First-principles data

Within r2SCAN, Br at the Se position (BrSe) (next to 1 Ga and 3 Zn) in AgZn2GaSe4 (Pm, monoclinic) (1 out of 16) is found to have a cell parameter a of 6.734 Å, a cell parameter along the b axis of 4.072 Å, a lattice constant c of 7.171 Å, an average nearest-neighbor distance at the 4-coordinate dopant site of 2.808 Å and a change in cell volume per atom of 2.491 %.

Within MACE-MPA-0 (machine-learned potential), Ta2Nb (I4/mmm, tetragonal) is found to have a heat of formation of 0.0 eV/atom.

Within MACE-MPA-0 (machine-learned potential), HfNbTaTiC4 (P-1, triclinic) is found to have a Voigt–Reuss–Hill shear modulus of 209.0 GPa, an E_Hill of 510.4 GPa, a maximum zone-centre phonon frequency ω_max of the modelled cell of 725.9 cm^-1, an E_mix (ref. HfNbTi2C4 and HfNbTa2C4, both C2/m) of -16.14 meV/atom, a Voigt-Reuss-Hill Poisson ratio ν_VRH of 0.221 and a polycrystalline longitudinal sound velocity of 7.619 km s⁻¹.

Sr at the Ca position (SrCa) in CaIrAl4Si2 (P4/mmm, tetragonal) (1 out of 4) was studied in r²SCAN+SOC, where its density of states within about 0.4 eV of the Fermi energy equals 0.206 states/eV per atom.

ordered Mg0.5Zn0.5O(100) surface (P-4m2, tetragonal) (thickness t = 11.3 Å) was studied in PBEsol, where its conduction band minimum below the vacuum level equals 3.8 eV.

AgCu4Sn (F-43m, cubic) was studied in MS-B86bl, where its density of states within about 0.4 eV of the Fermi energy equals 0.366 states/eV per atom.

Within PBEsol, a neutral vacant Ge site (VGe) (10-fold site) in HfTi3Ge2Si6 (C2, monoclinic) (36 atoms/cell) is found to have a density of states within about 0.4 eV of the Fermi energy of 0.441 states/eV per atom.

Within HSE06, a (001) slab of CrP4 (chromium tetraphosphide) (C2/c, monoclinic) (thickness t = 10.6 Å) (remark: doubtful: it includes the strain energy of another functional's geometry) is found to have a specific surface energy of 0.5 J m-2.

TiPt4(100) surface (Imma, orthorhombic) (thickness t = 7.9 Å) was studied in HSE06 (remark: doubtful: it includes the strain energy of another functional's geometry), where its specific surface energy equals 2.2 J m-2.

Within WC, As substituting for O (2-fold site) in wolframite-type InVO4 (P2/c) (1 in 16) is found to have a net spin magnetisation per cell of 1 μB and a largest on-site spin moment of 0.844 μB.

A neutral vacant Mn site (VMn) (site 2 of 2) in Na2MnSiSe4 (P-4, tetragonal) (pure-element reservoirs, 32-atom supercell) was studied in LDA (remark: doubtful: it includes the strain energy of another functional's geometry), where its E_form equals 1.5 eV.

Within PBEsol, Si at the Ga position (SiGa) (5-fold site) in La2Cu4Ga3Sn (C222, orthorhombic) (1 out of 9) is found to have a density of states within about 0.4 eV of the Fermi energy of 0.514 states/eV per atom.

Within PET-OMat-S (machine-learned potential), the (010) surface of Ba2ThAg2Se5 (C2/m) (6.5 Å film) is found to have a specific surface energy of 0.6 J m-2.

Within r2SCAN, Co3PtNi2 (I41/amd, tetragonal) is found to have a min. optical phonon freq. at Γ (imag. as negative) of 91.28 cm^-1.

Within r2SCAN, Ca4Se3(10-11) surface (R-3m, rhombohedral) (thickness t = 10.6 Å) (remark: doubtful: the cells may differ in a second way, such as a distortion that only some of them made, so their differences needn't come from the stated change) is found to have a specific surface energy of 1.0 J m-2.

A (100) slab of Fe2Pd8Ag (slab thickness of about 13 Å, indexed in the ordered cell, Fe atoms nearest the surface replaced with Ru) was studied in HSE06, where its density of states within about 0.2 eV of the Fermi energy equals 0.371 states/eV per atom, its spin polarization around the Fermi energy equals -38.39 % and its largest on-site spin moment equals 3.791 μB.

Within SevenNet-l3i5 (machine-learned potential), Sc2NO (C2/c) is found to have a min. optical phonon freq. at Γ (imag. as negative) of 169.5 cm^-1.

As substituting for Sb (4-fold site) in Ca2IrNi4Sb3 (C222) (1 in 9) was studied in r²SCAN+SOC, where its density of states within about 0.4 eV of the Fermi energy equals 0.781 states/eV per atom.

FeAuSb4(010) surface (P21/c, monoclinic) (thickness t = 9.6 Å) was studied in MACE-MPA-0 (machine-learned potential), where its specific surface energy equals 0.5 J m-2.

Within HSE06, Cs2Cu2SSe (Amm2, orthorhombic) is found to have a calculated band gap Eg of 2.8 eV.

Within rVV10, NbCr2Se6 (C2/m, monoclinic) is found to have a calculated band gap Eg of 0.0 eV.

Within AM05, LuCuO2 (R-3m, rhombohedral) (remark: doubtful) is found to have a harmonic mean of the directional hole effective masses of 1.346 mₑ.

Zr at the Hf position (ZrHf) in HfI4 (hafnium tetraiodide) (P2/c, monoclinic) (doped with 25% zirconium) was studied in HSE06+D3, where its cell parameter a equals 7.345 Å, its cell parameter along the b axis equals 8.725 Å, its lattice constant c equals 7.086 Å, its average nearest-neighbor distance at the 6-coordinate dopant site equals 2.870 Å and its change in cell volume per atom equals 0.440 %.

BaRuPF (P4/nmm, tetragonal) was studied in PBEsol, where its volume equals 19 Å^3/atom.

The (11-20) surface of wurtsalt ZnZrN2 (P3m1) (9.8 Å film) was studied in PBEsol, where its conduction band minimum below the vacuum level equals 2.3 eV.

In at the Cd position (InCd) (next to 1 S and 3 Se) in MgCd5S2Se4 (R3, rhombohedral) (1 out of 10) was studied in r2SCAN (remark: doubtful: the moment doesn't fit the electron count, so bands are partly filled on this k-mesh), where its calculated max. energy gap near EF equals 1.254 eV and its calculated energy separation between the highest filled and lowest empty states equals 0.000 eV.

Co5Si(110) surface (P4/mmm, tetragonal) (thickness t = 9.1 Å) was studied in r2SCAN, where its calculated band gap Eg equals 0.0 eV.

Within PBEsol, the (001) surface of Mg2LaY2 (Cmcm) (5.5 Å film) is found to have a specific surface energy of 0.9 J m-2.

Within PBEsol, LaBi3In4O12 (Pm, monoclinic) is found to have a conduction-band effective mass of 0.97 mₑ.

BaAg2BSe4(100) surface (I-42m, tetragonal) (thickness t = 17.0 Å) was studied in r2SCAN, where its specific surface energy equals 0.4 J m-2.

Within PET-OMat-S (machine-learned potential), Hf substituting for Sr in BaSr2Pd (Cmcm) (1 in 12) is found to have a substitutional energy of 1.4 eV.

Sr2CdO3(11-20) surface (P-3m1, trigonal) (thickness t = 10.6 Å) was studied in optB86b-vdW (remark: doubtful: it includes the strain energy of another functional's geometry), where its specific surface energy equals 1.3 J m-2.